Simulation summary

| Compound | Symmetry | Case | Functional | Calculated maximum bandgap in the neighbourhood of the Fermi energy [eV] | Calculated E_LUMO − E_HOMO [eV] |
|---|---|---|---|---|---|
| MgCd2Zn4Te7 | R3m | neutral Mg interstitial, 42-atom cell | LDA | 0.361 | 0.304 |
| As4SiSnZn2 | I-42m, tetragonal | - | r2SCAN | 0.385 | 0.385 |